{"formula": "Ag3SbTe3", "sg": "R3c, no. 161", "xc": "PET-OMAD-S (machine-learned potential)", "Hill shear modulus [GPa]": 13.28, "VRH Young's modulus [GPa]": 35.60, "elastic stiffness constant C11 [GPa]": 59.21, "elastic stiffness constant C12 [GPa]": 36.28, "elastic stiffness constant C13 [GPa]": 24.69, "elastic stiffness constant C33 [GPa]": 49.80}
{"formula": "CsBiS2", "sg": "R-3m, no. 166", "xc": "MACE-MPA-0 (machine-learned potential)", "Hill shear modulus [GPa]": 18.19, "VRH Young's modulus [GPa]": 46.45, "elastic stiffness constant C11 [GPa]": 58.78, "elastic stiffness constant C12 [GPa]": 18.13, "elastic stiffness constant C13 [GPa]": 23.66, "elastic stiffness constant C33 [GPa]": 64.89}
{"formula": "Ti4AlAsN2", "sg": "P-6m2, no. 187", "xc": "PET-MAD-S 1.6 (machine-learned potential)", "Hill shear modulus [GPa]": 105.9, "VRH Young's modulus [GPa]": 260.3, "elastic stiffness constant C11 [GPa]": 273.9, "elastic stiffness constant C12 [GPa]": 78.27, "elastic stiffness constant C13 [GPa]": 119.5, "elastic stiffness constant C33 [GPa]": 261.9}
{"formula": "Ge2Sn3S4Se6", "sg": "P3m1, no. 156", "xc": "rVV10", "Hill shear modulus [GPa]": 14.62, "VRH Young's modulus [GPa]": 38.58, "elastic stiffness constant C11 [GPa]": 91.08, "elastic stiffness constant C12 [GPa]": 29.60, "elastic stiffness constant C13 [GPa]": 24.41, "elastic stiffness constant C33 [GPa]": 31.09}
{"formula": "Nb3Au", "sg": "Pm-3n", "xc": "PET-OMAD-S (machine-learned potential)", "Hill shear modulus [GPa]": 55.25, "VRH Young's modulus [GPa]": 150.2, "elastic stiffness constant C11 [GPa]": 306.8, "elastic stiffness constant C12 [GPa]": 113.9, "elastic stiffness constant C44 [GPa]": 37.37, "Hill-averaged Poisson ratio": 0.359}
{"formula": "Sc5Ga3N8", "sg": "R-3m, no. 166", "xc": "PET-MAD-S 1.6 (machine-learned potential)", "Hill shear modulus [GPa]": 119.1, "VRH Young's modulus [GPa]": 302.9, "elastic stiffness constant C11 [GPa]": 436.1, "elastic stiffness constant C12 [GPa]": 138.9, "elastic stiffness constant C13 [GPa]": 102.4, "elastic stiffness constant C33 [GPa]": 433.8}
{"formula": "Rb4Ta3NbO12", "sg": "Im-3m, no. 229", "xc": "SevenNet-0 (machine-learned potential)", "Hill shear modulus [GPa]": 115.6, "VRH Young's modulus [GPa]": 286.1, "elastic stiffness constant C11 [GPa]": 382.0, "elastic stiffness constant C12 [GPa]": 81.37, "elastic stiffness constant C44 [GPa]": 96.86, "Hill-averaged Poisson ratio": 0.237}
{"formula": "Zn2Cd2SSe2Te", "sg": "P1, no. 1", "xc": "PET-OMat-S (machine-learned potential)", "Hill shear modulus [GPa]": 20.30, "VRH Young's modulus [GPa]": 53.42, "highest zone-center phonon frequency of the computed cell [1/cm]": 268.3, "ΔE_mix vs. I-4 Zn4SSe2Te and I-4 Cd4SSe2Te [meV atom⁻¹]": 4.284, "Hill-averaged Poisson ratio": 0.316, "polycrystalline longitudinal sound velocity [km/s]": 3.822}
{"formula": "YAgAs", "sg": "P-6m2", "xc": "PET-OMat-S (machine-learned potential)", "Hill shear modulus [GPa]": 27.42, "VRH Young's modulus [GPa]": 73.65, "elastic stiffness constant C11 [GPa]": 128.7, "elastic stiffness constant C12 [GPa]": 95.60, "elastic stiffness constant C13 [GPa]": 44.21, "elastic stiffness constant C33 [GPa]": 102.3}
{"formula": "NaSrP", "sg": "R-3m", "xc": "PET-OMat-S (machine-learned potential)", "Hill shear modulus [GPa]": 18.68, "VRH Young's modulus [GPa]": 46.69, "elastic stiffness constant C11 [GPa]": 59.06, "elastic stiffness constant C12 [GPa]": 16.85, "elastic stiffness constant C13 [GPa]": 18.39, "elastic stiffness constant C33 [GPa]": 54.17}
{"formula": "PbGe3", "sg": "R3m, no. 160", "xc": "PET-MAD-S 1.6 (machine-learned potential)", "Hill shear modulus [GPa]": 25.40, "VRH Young's modulus [GPa]": 65.41, "elastic stiffness constant C11 [GPa]": 86.40, "elastic stiffness constant C12 [GPa]": 34.45, "elastic stiffness constant C13 [GPa]": 30.95, "elastic stiffness constant C33 [GPa]": 96.81}
{"formula": "lonsdaleite (C)", "sg": "P63/mmc, no. 194", "xc": "GGA-PBEsol", "Hill shear modulus [GPa]": 532.6, "VRH Young's modulus [GPa]": 1147, "elastic stiffness constant C11 [GPa]": 1217, "elastic stiffness constant C12 [GPa]": 108.4, "elastic stiffness constant C13 [GPa]": 19.13, "elastic stiffness constant C33 [GPa]": 1337, "experimental value": "C (diamond, Fd-3m): shear modulus = 534.3 GPa (Brillouin scattering), Young's modulus = 1000 GPa (type IIa)"}
{"formula": "Hf2PbSiO8", "sg": "Cmm2, no. 35", "xc": "PET-OMat-S (machine-learned potential)", "Hill shear modulus [GPa]": 93.33, "VRH Young's modulus [GPa]": 241.2, "Hill-averaged Poisson ratio": 0.292, "polycrystalline longitudinal sound velocity [km/s]": 6.153, "S-wave velocity of the polycrystalline material [km/s]": 3.334, "Θ_D (elastic) [K]": 485.6}
{"formula": "Al3GaSb2Bi2", "sg": "Fmm2, no. 42", "xc": "MACE-MPA-0 (machine-learned potential)", "Hill shear modulus [GPa]": 20.94, "VRH Young's modulus [GPa]": 55.11, "highest zone-center phonon frequency of the computed cell [1/cm]": 273.1, "ΔE_mix vs. P-4m2 Ga2SbBi and P-4m2 Al2SbBi [meV atom⁻¹]": -1.093, "Hill-averaged Poisson ratio": 0.316, "polycrystalline longitudinal sound velocity [km/s]": 3.808}
{"formula": "Lu2Mn3NiSi4", "sg": "C222, no. 21", "xc": "r²SCAN", "remark": "doubtful", "Hill shear modulus [GPa]": 76.37, "VRH Young's modulus [GPa]": 190.9, "Hill-averaged Poisson ratio": 0.250, "polycrystalline longitudinal sound velocity [km/s]": 5.513, "S-wave velocity of the polycrystalline material [km/s]": 3.183, "Θ_D (elastic) [K]": 425.6}
{"formula": "Hf2SSe3", "sg": "C2/m, no. 12", "xc": "PET-MAD-S 1.6+D3(BJ) (machine-learned potential)", "Hill shear modulus [GPa]": 22.95, "VRH Young's modulus [GPa]": 56.11, "Hill-averaged Poisson ratio": 0.222}